Calculated properties

Li2CaGeO4 [I-42m] by r2SCAN+rVV10 -> net spin moment 0.00 μB/atom
BeP$_2$O$_4$F$_4$ [I$\bar{4}$2d] by r2SCAN+rVV10 -> net spin moment 0.00 μB/atom
TlTiSe$_2$ [R3m] by r2SCAN+rVV10 (remark: the magnetic order is undecided) -> net spin moment 0.11 μB/atom
Lu$_2$AgNbO$_6$ [Pnnm] by r2SCAN meta-GGA -> net spin moment 0.00 μB/atom
Co$_2$Cr$_3$O$_{12}$ [C222] by r2SCAN+U -> net spin moment 0.00 μB/atom
CoTe [P63/mmc] by r2SCAN meta-GGA -> net spin moment 0.00 μB/atom
Rb3W2Cl9 [R3m] by DFT (PBE) -> net spin moment 0.00 μB/atom
MoNi$_4$ [I4/m] by r2SCAN meta-GGA -> net spin moment 0.00 μB/atom
CsLi2Ba2CaF9 [P63/mmc] by r2SCAN meta-GGA -> net spin moment 0.00 μB/atom
Hf$_4$Os$_3$Ir [Im$\bar{3}$m] by r2SCAN meta-GGA -> net spin moment 0.00 μB/atom
Zr2NiAs2 [P63/mmc] by DFT (PBE) -> net spin moment 0.00 μB/atom
KCuThS$_3$ [Cmcm] by HSEsol -> net spin moment 0.00 μB/atom
MgBeTe$_2$ [I$\bar{4}$2d] by HSEsol -> net spin moment 0.00 μB/atom
Lu$_{12}$Ni$_5$Al$_2$ [Imm2] by r2SCAN meta-GGA -> net spin moment 0.06 μB/atom
NaCaYF$_6$ [P3] by r2SCAN meta-GGA -> net spin moment 0.00 μB/atom
EuYO$_3$ [P3m1] by r2SCAN meta-GGA (remark: the magnetic order is undecided) -> net spin moment 1.20 μB/atom
cubic perovskite CsSnI$_3$ by r2SCAN+rVV10 -> net spin moment 0.00 μB/atom
Pt$_5$Ga$_2$Si [Pbam] by DFT (PBE) -> net spin moment 0.00 μB/atom
ThMn2AsN [Cmcm] by r2SCAN+rVV10 -> net spin moment 0.04 μB/atom
RbNiBr$_3$ [P6$_3$/mmc] by r2SCAN+U+rVV10 -> net spin moment 0.00 μB/atom
ThZrO$_4$ [P$\bar{4}$m2] by r2SCAN meta-GGA -> net spin moment 0.00 μB/atom
cubic MgZrF$_6$ by PBE0 -> net spin moment 0.00 μB/atom
Ag2SeCl6 [R-3] by rev-vdW-DF2 -> net spin moment 0.00 μB/atom
KSnBr$_3$ [P2$_1$3] by r2SCAN meta-GGA -> net spin moment 0.00 μB/atom
TlS [P2$_1$/c] by r2SCAN+rVV10 -> net spin moment 0.00 μB/atom
SrMoF$_4$ [I4/mcm] by r2SCAN+U (remark: the magnetic order is undecided) -> net spin moment 0.67 μB/atom
CsMnHfAsS$_2$ [Cmcm] by HSE06 hybrid DFT -> net spin moment 0.00 μB/atom
Zr6FeIn2 [P-62m] by DFT (PBE) -> net spin moment 0.00 μB/atom
MgFeO$_2$ [I4$_1$/a] by r2SCAN+U -> net spin moment 1.00 μB/atom
double perovskite Ca$_2$FeTaO$_6$ by r2SCAN+U -> net spin moment 0.00 μB/atom
CsAgCoF$_5$ [C2/c] by r2SCAN meta-GGA -> net spin moment 0.00 μB/atom
K$_2$Co$_3$O$_5$ [Pmmn] by r2SCAN+U (remark: the magnetic order is undecided) -> net spin moment 0.00 μB/atom